First-principles data

rutile GeO2 (P42/mnm) doped with Ce on 4.17% of the Ge sites (1.5×10²¹ cm⁻³), supercell with periodic neutral dopants, lattice constants from r2SCAN for the undoped host, mmm site, no spin-orbit by HSE06 on r²SCAN geometries (remark: not checked against measurements; another form is close in energy, and other methods may prefer it) => mean energy of the Ce f level in the conduction band (above the valence band edge) 4.72 eV, bottom of the Ce f level in the conduction band (above the valence band edge) 4.45 eV, top of the Ce f level in the conduction band (above the valence band edge) 5.04 eV, filling of the Ce f level in the conduction band 0.0 %, share on Ce of the Ce f level in the conduction band 94 %